- Al6 As5 Sb1 in Pmm2, No. 25, As_Sb^{0} defect, 48-atom host supercell, chemical potentials taken from the elemental phases: DFT (PBEsol) formation enthalpy -0.75 eV
- RhPt5In2 in Pbam, neutral Pt vacancy (site 3 of 3), 32-atom cell, from the pure elements: WC (remark: doubtful: it includes the strain energy of another functional's geometry) formation enthalpy 1.54 eV